DFT results

## amorphous SiO2 with 4.1 OH per nm², Mg atom (bonded to 6 C, and to 2 O of the surface) of intact adsorbed MgCp2, coverage 0.69 per nm²
HSE06 ΔSCF on r²SCAN+rVV10 geometries results
remark: its lab check passed, but had no case like this; one small patch, and a learned potential made the glass; the surface is metastable, as it has a lower form; partly dissociated, with a bond stretched by over 18%; its calibration, in a metal, may not carry over
Mg 2p3/2 XPS binding energy referred to the vacuum level of the surface before adsorption and calibrated to a single measured peak: 55.90 eV

## hydroxylated MgO(111) surface with 13.1 bridging OH groups per nm²
HSE06 ΔSCF on r²SCAN+rVV10 geometries results
remark: its calibration, in a metal, may not carry over
Mg 2p3/2 binding energy (interior line, about 3 Å deep, referenced to the vacuum level, calibrated to one measured line): 51.55 eV